First-principles data

With DFT (PBEsol), we obtain for the (001) face of rock-salt CeSb (15.7 Å film) (remark: doubtful) a density of states within about 0.2 eV of the Fermi level of 4.665 states/eV per atom, a spin polarisation near the Fermi level of 52.72 % and a largest spin moment on one atom of 0.781 μB. With HSE06 hybrid DFT, we obtain for the (110) face of Ti2Ag5 (space group I4/mmm) (6.1 Å film) a calculated band gap of 0.00 eV.